{"formula": "the reaction Al(CH3CH(CH2)CH3)* + H* → Al* + CH3CH(CH3)CH3* on Al-terminated Al3Ta(110)", "xc": "rev-vdW-DF2", "r(Al···C) of the scissile bond in the transition structure [Å]": 2.24, "C-H bond length in the transition state (forming bond) [Å]": 1.50, "ν‡ (magnitude of the imaginary frequency, fixed slab) [cm^-1]": 1300, "ZPE correction to Ea,fwd [eV]": -0.01}
{"formula": "elementary step Al(CH3)3Cl* → Al(CH3)2Cl* + CH3* on NiAl(110) with mixed Al/Ni termination", "xc": "rev-vdW-DF2", "r(Al···C) of the scissile bond in the transition structure [Å]": 3.31, "ν‡ (magnitude of the imaginary frequency, fixed slab) [cm^-1]": 54, "total net Bader charge of the adsorbed species in the TS geometry [e]": -0.73, "ZPE correction to Ea,fwd [eV]": -0.02}
{"formula": "surface reaction Al(CH3CH(CH2)CH3)F2(ads) → AlF2(ads) + CH3CH(CH2)CH3(ads) on the Al termination of RuAl(100)", "xc": "rev-vdW-DF2", "r(Al···C) of the scissile bond in the transition structure [Å]": 3.43, "ν‡ (magnitude of the imaginary frequency, fixed slab) [cm^-1]": 57, "total net Bader charge of the adsorbed species in the TS geometry [e]": -1.85, "ZPE correction to Ea,fwd [eV]": -0.07}
{"formula": "the reaction Al(CH3CH(CH2)CH3)Cl* → AlCl* + CH3CH(CH2)CH3* on Al-terminated γ-TiAl(110)", "xc": "rev-vdW-DF2", "r(Al···C) of the scissile bond in the transition structure [Å]": 2.62, "ν‡ (magnitude of the imaginary frequency, fixed slab) [cm^-1]": 40, "total net Bader charge of the adsorbed species in the TS geometry [e]": -0.96, "ZPE correction to Ea,fwd [eV]": -0.01}
{"formula": "the reaction Al(C2H5)2I* → Al(C2H5)I* + C2H5* on Al/Sc-terminated Al3Sc(111)", "xc": "rev-vdW-DF2", "r(Al···C) of the scissile bond in the transition structure [Å]": 2.70, "ν‡ (magnitude of the imaginary frequency, fixed slab) [cm^-1]": 112, "total net Bader charge of the adsorbed species in the TS geometry [e]": -1.17, "ZPE correction to Ea,fwd [eV]": -0.02}
{"formula": "elementary step AlH(CH3)Cl* → AlHCl* + CH3* on RhAl(110) with mixed Al/Rh termination", "xc": "rev-vdW-DF2", "r(Al···C) of the scissile bond in the transition structure [Å]": 2.62, "ν‡ (magnitude of the imaginary frequency, fixed slab) [cm^-1]": 166, "total net Bader charge of the adsorbed species in the TS geometry [e]": 0.16, "ZPE correction to Ea,fwd [eV]": -0.04}
{"formula": "AlH(CH3)2F* dissociation to AlH(CH3)F* + CH3* on Al3Ti(110)-Al", "xc": "rev-vdW-DF2", "r(Al···C) of the scissile bond in the transition structure [Å]": 2.44, "ν‡ (magnitude of the imaginary frequency, fixed slab) [cm^-1]": 72, "ZPE correction to Ea,fwd [eV]": 0.01}
{"formula": "Al(CH3)Cl* → AlCl* + CH3* on Mo(111)", "xc": "rev-vdW-DF2", "r(Al···C) of the scissile bond in the transition structure [Å]": 3.57, "ν‡ (magnitude of the imaginary frequency, fixed slab) [cm^-1]": 110, "total net Bader charge of the adsorbed species in the TS geometry [e]": -0.33, "ZPE correction to Ea,fwd [eV]": -0.04}
{"formula": "reaction Al(C2H5)3* → Al(C2H5)2* + C2H5* on Al-terminated θ-CuAl2(001) precovered with 1.1 dmap per nm²", "case": "1.83 nm² cell, dmap: 1-dimethylamino-2-propoxide", "xc": "rev-vdW-DF2", "remark": "the saddle has no imaginary mode on a rigid slab; the saddle is mainly another motion than the bond's breaking", "r(Al···C) of the scissile bond in the transition structure [Å]": 2.21, "total net Bader charge of the adsorbed species in the TS geometry [e]": -0.58, "ZPE correction to Ea,fwd [eV]": -0.01}
{"formula": "the reaction Al(CH3CH(CH2)CH3)2(iPr-amd)* → Al(CH3CH(CH2)CH3)(iPr-amd)* + CH3CH(CH2)CH3* on Al/Co-terminated CoAl(110)", "case": "iPr-amd: N,N'-diisopropylacetamidinate", "xc": "rev-vdW-DF2", "remark": "further bonds break past the saddle", "r(Al···C) of the scissile bond in the transition structure [Å]": 3.04, "ν‡ (magnitude of the imaginary frequency, fixed slab) [cm^-1]": 83, "total net Bader charge of the adsorbed species in the TS geometry [e]": -0.39, "ZPE correction to Ea,fwd [eV]": -0.05}
{"formula": "the reaction Al(CH3)3F* → Al(CH3)2F* + CH3* on Ru(0001)", "xc": "rev-vdW-DF2", "remark": "a reactant or product has no intact minimum", "r(Al···C) of the scissile bond in the transition structure [Å]": 2.85, "ν‡ (magnitude of the imaginary frequency, fixed slab) [cm^-1]": 112, "total net Bader charge of the adsorbed species in the TS geometry [e]": -0.05, "ZPE correction to Ea,fwd [eV]": -0.01}
{"formula": "elementary step Al(CH3)2* → Al(CH3)* + CH3* on IrAl(110) with mixed Al/Ir termination", "xc": "rev-vdW-DF2", "r(Al···C) of the scissile bond in the transition structure [Å]": 3.54, "ν‡ (magnitude of the imaginary frequency, fixed slab) [cm^-1]": 173, "total net Bader charge of the adsorbed species in the TS geometry [e]": 0.85, "ZPE correction to Ea,fwd [eV]": -0.07}